First-principles data

DFT-r2SCAN gives iron beryllium silicide (Fe₂Be₂Si) [I4/mmm, No. 139] (spin-paired calculation) a ρ_calc of 5.69 g/cm3, a cohesive energy Ec of 4.38 eV/atom and a total DOS at the Fermi energy of 1.09 per eV per atom.